We ran r2SCAN+rVV10 on BiAu2AgO [P4/nmm, #129] and found that its mean atomic volume is 17.2 Å^3/atom.